First-principles data

[DFT (r2SCAN)] In,Ta-codoped polar orthorhombic ZrO2 (Pca2₁) with 12.5% In and 12.5% Ta on the cation sites, zero external stress, single Zr24In4Ta4O64 SQS cell, lowest-lying free (unconstrained) switching path found, 32-f.u. cell (remark: not checked against measurements): polarization reversal barrier = 27.2 meV per formula unit
[ωB97M-V//ωB97X-D3(BJ)] the gas-phase dissociation CH3F → CH3 + F (remark: not checked against measurements): BDE at 0 K = 4.72 eV
[RPBE] SrTiO3 (Pm-3m), cubic perovskite structure, in tension along [110], other stresses relaxed (remark: the same calculation in r2SCAN missed its lab check; in r2SCAN the structure is unstable, or nearly so, even before it's strained; earlier instabilities weren't tested): theoretical tensile strength, taken at the first true-stress peak = 46.0 GPa
[harmonic transition-state theory on rev-vdW-DF2] the reaction Si2* → 2 Si* on Si-terminated NiSi2(111) (remark: this method missed its lab check on barriers): log10 k_b (s⁻¹ per site, unit coverages) at 300 °C = 5.4
[PBEsol (partly with r²SCAN force constants) + T-matrix and Boltzmann transport] 3C-SiC, point defect Zn_Si, net charge -2 per defect, number density 1 x 10^20/cm^3, scattering by free charge carriers excluded (remark: the same calculation in r2SCAN missed its lab check on dopants that give free carriers; the defect's scattering is probably a little low; may not be converged in the phonon mesh): lattice thermal conductivity κ_L at 300 K for a boundary mean free path of 20 nm = 29.5 W m⁻¹ K⁻¹, lattice thermal conductivity κ_L at 300 K for a boundary mean free path of 100 nm = 64.6 W m⁻¹ K⁻¹, lattice thermal conductivity κ_L at 300 K for a boundary mean free path of 1000 nm = 109 W m⁻¹ K⁻¹
[r²SCAN-D4//ωB97X-D3(BJ)] the gas-phase dissociative electron attachment e⁻ + SiH3(NH2) → SiH3 + NH2⁻ (remark: not checked against measurements): thermodynamic threshold (T = 0 K) = 3.52 eV
[binary-encounter-Bethe (BEB) theory on Hartree-Fock orbitals with an ωB97M-V threshold] gaseous [LiH]2, name: lithium hydride dimer (remark: not checked against measurements): total electron ionization (EI) cross-section maximum = 5.62 Å², electron energy at the ionization cross section maximum = 41 eV
[HSE06 on r²SCAN geometries] InGaZnO4 (R3m) with Si on 25% of the Ga sites (3.1×10²¹ cm⁻³), crystal with Ga and Zn in separate layers, periodic array of neutral dopants, at the undoped r2SCAN lattice, no spin-orbit coupling (remark: not checked against measurements): E_F − E_CBM of the pure host at equal electron concentration with a homogeneous compensating background charge = 2.116 eV
[CCSD(T)//ωB97X-D3(BJ)] gas-phase dissociative electron attachment e⁻ + MeOCH2CH2OMe → CH2OMe⁻ (rearranged) + CH2OMe, parent molecule: 1,2-dimethoxyethane (remark: not checked against measurements): thermodynamic threshold (T = 0 K) = 1.70 eV
[HSE06 on r²SCAN geometries] amorphous InGaZnO4 (cooled at 3 K/ps), In atom (bonded to 6 O at 2.04 to 2.54 Å), defect-free, quenched sample 8 (remark: such values missed their lab check, which had only other elements; a learned potential made the glass): quadrupole coupling constant C_Q of ¹¹⁵In = 383 MHz
[DFT (r2SCAN)] LiNbO3 (R3c), LiNbO3-type, uniaxial tension along [10-11], other stress components relaxed (remark: the structure may change to another form before the highest stress; past the first instability in r2SCAN): true tensile stress σ at ε = 10% = 10.5 GPa, true tensile stress σ at ε = 11.2% = 10.5 GPa, true tensile stress σ at ε = 12.5% = 10.6 GPa, true tensile stress σ at ε = 15% = 11.2 GPa, true tensile stress σ at ε = 17.5% = 11.6 GPa, true tensile stress σ at ε = 20% = 11.7 GPa
[DFT (PBEsol)] wurtzite AlN doped with O (6.25% of anion sites), charge-compensated by cation vacancies (2.08% of cation sites), (0001) film at -2% biaxial strain, Al47N45O3 cell, single domain (remark: not checked against measurements): elastic constant C11 = 394 GPa, elastic constant C12 = 158 GPa, elastic constant C13 = 106 GPa, elastic constant C33 = 391 GPa, elastic constant C44 = 98 GPa